Computed values

| Compound | Space group | Theory | Remark | Computed absorption onset relative to the band gap [eV] | Lowest photon energy with direct absorption coefficient α_dir ≥ 10 μm⁻¹ [eV] | Direct contribution to the absorption coefficient at 589 nm [per μm] | Theoretical maximum power conversion efficiency of a 0.5 μm thick solar cell from direct absorption [%] |
|---|---|---|---|---|---|---|---|
| monoclinic Mn2PaSe6Tl3 | No. 12 | r2SCAN+rVV10 shifted to the HSE06 gap | - | 0.23 | 2.15 | 9.7 | 21.2 |
| monoclinic FrS2V | No. 15 | r2SCAN+rVV10 shifted to the HSE06 gap | - | 0.19 | 3.47 | 0.72 | 18.2 |
| monoclinic MoN3Na3 | No. 9 | r2SCAN shifted to the HSE06 gap | - | 0.22 | 3.19 | 0.00 | 8.3 |
| monoclinic Ag2Cl6Pu | No. 14 | r2SCAN+rVV10 shifted to the HSE06 gap | - | 0.05 | 1.87 | 13 | 31.1 |
| Ca2MgCrN4 | Pmn21 | r2SCAN shifted to the HSE06 gap | - | 0.17 | 3.01 | 0.00 | 7.0 |
| monoclinic Fe3O12Te4 | No. 14 | r2SCAN+U shifted to the HSE06 gap | - | 0.90 | 3.27 | 0.52 | 9.4 |
| monoclinic ErK3Pr2Te6 | No. 12 | r2SCAN+rVV10 shifted to the HSE06 gap | 4f levels left out | 0.81 | 2.80 | 0.00 | 6.1 |
| tetragonal CaS3Sn2 | No. 139 | r2SCAN shifted to the HSE06 gap | - | 0.03 | 1.36 | 40 | 16.2 |
| K2Mg2SbAs | P4mm | r2SCAN+rVV10 shifted to the HSE06 gap | - | 0.11 | 2.98 | 1.8 | 22.6 |
| orthorhombic MnO2 | No. 60 | r2SCAN+U shifted to the HSE06 gap | - | 0.35 | 2.80 | 0.00 | 8.5 |
| rhombohedral Ag3BiSe3 | No. 161 | r2SCAN+rVV10 shifted to the HSE06 gap | - | 0.71 | 2.30 | 2.6 | 13.8 |
| trigonal HgNiO6Os | No. 149 | r2SCAN+U shifted to the HSE06 gap | - | 0.37 | 1.25 | 30 | 19.6 |
| C15H15ClN4O4 | P-1 | r2SCAN+rVV10 shifted to the HSE06 gap | - | 0.04 | 2.27 | 0.00 | 16.2 |
| monoclinic AlMgRbSb2 | No. 12 | r2SCAN+rVV10 shifted to the HSE06 gap | - | 0.11 | 2.34 | 5.0 | 28.1 |
| monoclinic Ba3Bi4Ga2 | No. 15 | r2SCAN+rVV10 shifted to the HSE06 gap | - | 0.29 | 1.32 | 40 | 8.3 |
| orthorhombic Cs2InLiSb2 | No. 72 | r2SCAN+rVV10 shifted to the HSE06 gap | - | 0.63 | 2.18 | 8.6 | 17.3 |